PBE+D3 run on Na3ClI2 in P-3m1, +3% biaxial strain in the (0001) plane finished: energy difference ΔE with respect to the unstrained lattice = 4.870 meV/atom, average in-plane stress (tensile positive) = 0.893 GPa
MACE-MPA-0 (machine-learned potential) run on SnSiO4 in F222, under biaxial strain of -1% in the (001) plane finished: energy difference ΔE with respect to the unstrained lattice = 0.760 meV/atom, average in-plane stress (tensile positive) = -0.685 GPa
PET-OMAD-S (machine-learned potential) run on InGa3Al2P6 in Cm, +2.4% biaxial strain in the (100) plane finished: energy difference ΔE with respect to the unstrained lattice = 12.30 meV/atom, average in-plane stress (tensile positive) = 3.725 GPa
DFT (PBE) run on zirconium manganese cobalt selenide Zr2MnCoSe2 in R3m, under biaxial strain of -1% in the (0001) plane finished: energy difference ΔE with respect to the unstrained lattice = 2.310 meV/atom, average in-plane stress (tensile positive) = -2.198 GPa
GFN1-xTB (tight binding) run on 2H-WSe2, under biaxial strain of -2.4% in the (0001) plane finished: energy difference ΔE with respect to the unstrained lattice = 14.36 meV/atom, average in-plane stress (tensile positive) = -5.295 GPa
DFT-LDA run on lithium gold sulfide LiAuS in Fddd, under biaxial strain of +2% in the (100) plane finished: energy difference ΔE with respect to the unstrained lattice = 2.549 meV/atom, average in-plane stress (tensile positive) = 1.162 GPa
DFT (PBE) run on CsSnI2Br in P4/mmm, +2.4% biaxial strain in the (001) plane, other dimensions held (remark: doubtful) finished: energy difference ΔE with respect to the unstrained lattice = 6.509 meV/atom
PET-MAD-S 1.6 (machine-learned potential) run on wurtzite BeTe, under biaxial strain of +0.75% in the (0001) plane finished: energy difference ΔE with respect to the unstrained lattice = 1.041 meV/atom, average in-plane stress (tensile positive) = 0.965 GPa
PET-OMat-S (machine-learned potential) run on Mn2Fe3 intermetallic in Fmmm, ε = +2.4% along [010], all other strain components zero finished: energy difference ΔE with respect to the unstrained lattice = 5.403 meV/atom, σ (uniaxial, tension positive) = 6.269 GPa
MACE-MPA-0 (machine-learned potential) run on Pb3Ti2SnO9 in Cm, +1.5% shear strain between [001] and [010] finished: energy difference ΔE with respect to the unstrained lattice = 0.450 meV/atom, shear component of the stress tensor = 0.818 GPa
r2SCAN meta-GGA run on Hg2SSe in P3m1, ε = +2% along [0001], all other strain components zero finished: energy difference ΔE with respect to the unstrained lattice = 2.835 meV/atom, σ (uniaxial, tension positive) = 1.651 GPa
PET-OMAD-S (machine-learned potential) run on BaSrScNbO6 in P4/nmm, -2.4% uniaxial strain along [110] finished: energy difference ΔE with respect to the unstrained lattice = 7.452 meV/atom, σ (uniaxial, tension positive) = -7.613 GPa